Simulation summary

- an O vacancy with added 2 F near the interface of HfSiO4 on Si(001), 0.4 Å into the amorphous HfSiO4 from interface 1, the upper (001) face of Si against HfSiO4: hybrid DFT (HSE06) (remark: one site in one model; shallow levels aren't counted) q for all EF within the Si band gap 0.00 e